Compound; Symmetry; Case; Theory; Remark; Result
Ge; Fd-3m; Te on Ge's site at the extrinsic stacking fault on (111), charge 0; HSE06 on r²SCAN geometries; "not checked against measurements; the cell has little or no gap; the reference site may not be converged; a lower structure may be missing"; "segregation energy (on the site nearest the fault plane, negative if bound) -0.386 eV; segregation energy (on the lowest site near the fault, negative if bound) -0.390 eV"
gallium antimonide (GaSb); No. 216; Cu_i at a (110) anti-phase boundary (APB), charge +1; PBEsol on rescaled r²SCAN geometries (VASP); not checked against measurements; segregation energy (on the lowest site in the fault, negative if bound) -0.060 eV
Zr; P63/mmc; Ag on Zr's site at the I2 stacking fault on (0001); PBEsol on r²SCAN geometries; not checked against measurements; "segregation energy (on the site nearest the fault plane, negative if bound) 0.005 eV; segregation energy (on the lowest site near the fault, negative if bound) -0.114 eV"
silicon carbide (SiC); No. 186; lithium interstitial (Li_i) at a (0001) double Shockley SF (DSSF) with (6,2) stacking, 4H polytype, Zhdanov numbers counted towards the Si face, charge +1; PBEsol on rescaled r²SCAN geometries (VASP); "not checked against measurements; uncertain by about 0.01 eV from the potential step across the fault"; segregation energy (on the lowest site in or beside the fault, negative if bound, from the side of the polar fault on which the guest's energy is lower) 0.013 eV
rhodium (Rh); No. 225; zinc on a rhodium site at a coherent twin boundary (CTB) on (111); RPBE on r²SCAN geometries; not checked against measurements; segregation energy (on the site nearest the fault plane, negative if bound) -0.075 eV
cadmium sulfide (CdS); No. 186; H_i at the I2 fault lying in the (0001) plane, charge +1; HSE06 on r²SCAN geometries; not checked against measurements; "segregation energy (on the lowest site in the fault, negative if bound, from the side of the polar fault on which the guest's energy is lower) -0.002 eV; segregation energy (on the lowest site near the fault, negative if bound, from the side of the polar fault on which the guest's energy is lower) -0.015 eV"
tungsten (W); No. 229; S_W at the unstable stacking fault along the 1/2[11-1] slip path on (112); PBEsol on r²SCAN geometries; "not checked against measurements; a lower structure may be missing"; segregation energy (on the site nearest the fault plane, negative if bound) -1.724 eV
Nb; Im-3m; Pb on Nb's site at the coherent twin boundary on (112), after sliding sideways from the ideal structure; r2SCAN; "not checked against measurements; the reference site may not be converged"; segregation energy (on the site nearest the fault plane, negative if bound) -0.001 eV
aluminum nitride (AlN); No. 186; Ti_Al at the inversion domain boundary with the IDB* structure on the (10-10) plane, charge +1; PBEsol on r²SCAN geometries; not checked against measurements; "segregation energy (on the site nearest the fault plane, negative if bound) -0.041 eV; segregation energy (on the lowest site near the fault, negative if bound) -0.073 eV"
molybdenum (Mo); No. 229; Rh_Mo at the unstable stacking fault along the 1/2[1-11] slip path on (110); PBEsol on r²SCAN geometries; not checked against measurements; segregation energy (on the site nearest the fault plane, negative if bound) -0.783 eV
indium phosphide (InP); No. 216; Si substituting for P at an intrinsic stacking fault (ISF) on (111), charge -1; PBEsol on rescaled r²SCAN geometries (VASP); "not checked against measurements; uncertain by about 0.005 eV from the potential step across the fault"; "segregation energy (on the site nearest the fault plane, negative if bound, from the side of the polar fault on which the guest's energy is lower) 0.029 eV; segregation energy (on the lowest site near the fault, negative if bound, from the side of the polar fault on which the guest's energy is lower) 0.008 eV"
copper (Cu); No. 225; Ag_Cu at the unstable stacking fault along the 1/2[1-10] slip path on (110); r2SCAN; not checked against measurements; segregation energy (on the site nearest the fault plane, negative if bound) -0.058 eV